DFT results

Compound  Space group  System  Theory  Remark  Result
monoclinic HfO2  P21/c  Cu on Hf's site, charge -2, spin 1/2, about C1 symmetry, nucleus: O with 4 Hf at 2.12 to 2.25 Å, 4.4 Å from the atom with the most spin  r2SCAN on HSE06 geometries  in a test radical the isotropic part was over 25% off the all-electron value  isotropic ¹⁷O hyperfine coupling a -3.45 MHz; axial ¹⁷O hyperfine coupling b (A∥ = a + 2b) -1.33 MHz
alpha-quartz silica  -  missing O atom (v_O), charge +1, spin 1/2, about C1 symmetry, nucleus: O with 2 Si at 1.61 to 1.62 Å, 3.47 Å from the atom with the most spin  HSE06  this charge is never the stable one  isotropic ¹⁷O hyperfine coupling a -2.84 MHz; axial ¹⁷O hyperfine coupling b (A∥ = a + 2b) -0.36 MHz; quadrupole coupling eQVzz/h of ¹⁷O -5.40 MHz; field-gradient asymmetry η 0.21; net spin on the atom (in its Voronoi cell) 0.002 electrons; net p spin on the atom (in its PAW sphere) 0.001 electrons
alpha-alumina  -  Al-site Zr (Zr_Al), charge 0, spin 1/2, about C1 symmetry, nucleus: O with 3 Al at 1.80 to 1.95 Å and 1 Zr at 2.07 Å, 2.07 Å from the atom with the most spin  HSE06  -  isotropic ¹⁷O hyperfine coupling a -0.95 MHz; axial ¹⁷O hyperfine coupling b (A∥ = a + 2b) -6.32 MHz; quadrupole coupling eQVzz/h of ¹⁷O 2.30 MHz; field-gradient asymmetry η 0.32; net spin on the atom (in its Voronoi cell) 0.067 electrons; net p spin on the atom (in its PAW sphere) 0.016 electrons
IGZO  P2/m, monoclinic  N–Sn complex (N_O–Sn_Ga), Ga and Zn ordered in rows, charge +1, spin 1/2, on the O site with 2 Ga and 2 Zn at a mean 2.03 Å, about C1 symmetry, nucleus: O with 1 Zn at 1.99 Å and 3 In at 2.16 to 2.17 Å, 2.89 Å from the atom with the most spin  r2SCAN on HSE06 geometries  in a test radical the isotropic part was over 25% off the all-electron value  isotropic ¹⁷O hyperfine coupling a -11.1 MHz; axial ¹⁷O hyperfine coupling b (A∥ = a + 2b) -6.57 MHz
HZO  Pc, monoclinic  Al–vacancy complex (Al_Hf–v_O), polar orthorhombic phase, Hf and Zr in alternate (001) planes, charge +2, spin 1/2, on the O site with 2 Hf and 2 Zr at a mean 2.19 Å, about C1 symmetry, nucleus: O with 2 Hf at 2.05 to 2.25 Å and 1 Zr at 2.10 Å, 2.62 Å from the atom with the most spin  HSE06  -  isotropic ¹⁷O hyperfine coupling a -15.9 MHz; axial ¹⁷O hyperfine coupling b (A∥ = a + 2b) -11.3 MHz; quadrupole coupling eQVzz/h of ¹⁷O 1.67 MHz; field-gradient asymmetry η 0.60; net spin on the atom (in its Voronoi cell) 0.064 electrons; net s spin on the atom (in its PAW sphere) 0.002 electrons
HfSiO4  I41/amd  vacancy of O next to a vacancy of O, charge +1, spin 1/2, about C2v symmetry, nucleus: O with 1 Si at 1.63 Å and 2 Hf at 2.03 to 2.28 Å, 5.48 Å from the atom with the most spin, mean of 2 alike  r2SCAN on HSE06 geometries  in a test radical the isotropic part was over 25% off the all-electron value  isotropic ¹⁷O hyperfine coupling a -7.04 MHz; axial ¹⁷O hyperfine coupling b (A∥ = a + 2b) -0.57 MHz
B4 zinc oxide  -  Zn-site Cr (Cr_Zn), charge +2, spin 1, about C3v symmetry, nucleus: O with 1 Cr at 1.78 Å and 3 Zn at 2.11 to 2.13 Å, 1.78 Å from the atom with the most spin, mean of 3 alike  PBEsol on HSE06 geometries  -  isotropic ¹⁷O hyperfine coupling a 0.84 MHz; axial ¹⁷O hyperfine coupling b (A∥ = a + 2b) 3.56 MHz; quadrupole coupling eQVzz/h of ¹⁷O -1.71 MHz; net spin on the atom (in its Voronoi cell) 0.034 electrons
beta-gallium oxide  C2/m, monoclinic  O-site As (As_O), charge 0, spin 1/2, on the O site with 3 Ga at a mean 1.91 Å, about Cs symmetry, nucleus: O with 3 Ga at 1.84 to 1.96 Å, 3.2 Å from the atom with the most spin, mean of 2 alike  HSE06  this charge is never the stable one  isotropic ¹⁷O hyperfine coupling a -21.7 MHz; axial ¹⁷O hyperfine coupling b (A∥ = a + 2b) -4.08 MHz; quadrupole coupling eQVzz/h of ¹⁷O 6.71 MHz; field-gradient asymmetry η 0.04; net spin on the atom (in its Voronoi cell) 0.030 electrons; net s spin on the atom (in its PAW sphere) 0.003 electrons